Computed values

GGA-PBEsol gives a neutral Ba vacancy in BaPt2P2 [I4/mmm] (25-atom cell, from the pure elements) an energy of formation of 4.0 eV. GGA-PBEsol gives K2Ni4TeSe3 [Amm2] a density of electronic states g(E) within roughly 0.4 eV on either side of the Fermi level of 1.024 states/eV per atom, a largest normal-mode wavenumber at the simulation cell's Brillouin-zone center of 237.8 cm^-1 and a mixing enthalpy with respect to I4/mmm KNi2Te2 and I4/mmm KNi2Se2 of 4.265 meV atom⁻¹. mBEEF predicts that Sr2RhPd3In4 [C222] has a density of electronic states g(E) within roughly 0.4 eV on either side of the Fermi level of 0.489 states/eV per atom. r²SCAN predicts that tetragonal PdRb2H4 [P42/mnm, tetragonal] has an elastic modulus C44 of 5.76 GPa, a Voigt-Reuss-Hill Poisson ratio ν_VRH of 0.303, a polycrystalline longitudinal elastic wave velocity v_l of 2.718 km s⁻¹, a v_t (polycrystal) of 1.444 km s⁻¹ and a Debye temperature (elastic) of 174.1 K. LDA predicts that Cd2HgS2Se [Cmc21] has an E_f of -0.6 eV atom⁻¹. GGA-PBEsol gives a neutral aluminum-on-titanium antisite defect (AlTi) (3-fold site) in hexagonal AlMoTi2C2 [P63mc, hexagonal] (cell size N_atoms = 48) a density of electronic states g(E) within roughly 0.4 eV on either side of the Fermi level of 0.342 states/eV per atom. TM predicts that orthorhombic InRh4Ca2Sb3 [C222, orthorhombic] has a density of electronic states g(E) within roughly 0.4 eV on either side of the Fermi level of 0.563 states/eV per atom. r²SCAN gives the (001) surface of SnGe [Pmma] (18.5 Å film, hydrogen-capped) a density of electronic states g(E) within roughly 0.2 eV on either side of the Fermi level of 0.041 states/eV per atom and an excess energy per unit surface area vs. the bulk and free H2 molecules of 0.863 J m⁻². MACE-MPA-0 (machine-learned potential) gives neutral lithium in an interstitial position (Li_{i}) in monoclinic SnSi2N4 [Cc, monoclinic] (28-atom simulation cell, with respect to the elemental phases) an energy of formation of -0.1 eV. r2SCAN+rVV10 gives the tetragonal In2Sc3Mg (110) surface [P4/mmm, tetragonal] (film thickness 7.5 Å) a work function of 4.1 eV. r2SCAN+rVV10 predicts that the rhombohedral RhCoF6 (11-20) surface [R-3, rhombohedral] (film thickness 9.9 Å) has a magnetic moment of 0.5 μB/atom. EAM (force field) predicts that orthorhombic Pt5NiFe [Imm2, orthorhombic] has a V/N of 14 Å3/atom.